Calculated properties

KNbO6W (space group Pnma, orthorhombic) by r²SCAN => density 4.86 g/cm³, energy above competing phases 8 meV/atom, cohesive energy 6.18 eV/atom
scheelite-type YAsO4 (space group I41/a) by r²SCAN => mean electron effective mass 0.54 electron masses